Computed values

compound & system & theory & remark & electron barrier change ΔΦ$_n$ upon polarization switching (away from the electrode minus toward it) [eV] \\
\hline
shorted FeCAP made of (001)-oriented Pca21 Hf$_{0.5}$Zr$_{0.5}$O$_2$ and (111)-oriented, titanium-terminated TiN electrodes & 8 cation planes thick, ordered alloy, rock-salt TiN strained to fit the film, abrupt single-domain model, polarization counted from cubic fluorite, with Ta in place of the metal of the electrode's first plane at its top interface, at the top electrode & PBEsol with a finer k-mesh on r²SCAN+rVV10 geometries & the same calculation in r2SCAN+rVV10 missed its lab check; includes any change in the interface's bonding & -0.30 \\